| Crystal | Space group | System | Theory | net magnetic moment μ [μB per atom] | experiment |
|---|---|---|---|---|---|
| RuCrAs2 | Pmc21 | - | HSE | 0.77 | - |
| Co1 Ge2 Ni2 W1 | No. 99 | on the lattice of WPdNi2Ge2 | HISS | 0.50 | - |
| Ag1 Er1 Te2 | No. 113 | at 2 GPa | GGA-PBEsol | 0.69 | - |
| double perovskite Cs2NaSmCl6 | - | - | SCAN+rVV10 | 0.50 | - |
| Au3 Cr1 Ni4 | No. 139 | on the lattice of CrPt4Au3 | GGA-PBEsol | 0.38 | - |
| Ge3 Mn5 | No. 140 | - | r²SCAN | 1.94 | Ge3 Mn5 (hexagonal Mn5Si3 (D8_8) type, P63/mcm): saturation moment per atom 1.56 μB (earlier measurement) |
| Co5 Fe5 Ni1 Pt1 | No. 44 | -1% biaxial strain in the (001) plane | GGA-PBEsol | 1.93 | - |
| alpha-Sr2VO4 | No. 139 | +1.5% biaxial strain in the (001) plane, other dimensions held | HSE | 0.14 | - |